First-principles data

1. Zn2Mg3O5 (space group Immm), (010) slab, slab thickness = 8.6 Å: r2SCAN meta-GGA surface energy 0.99 J/m2
2. Hf6Ni16Ge7 (space group Fm-3m): DFT (PBEsol) lattice constant a 11.46 Å; vs observed: a = 11.606 Å (Mg6Cu16Si7 type)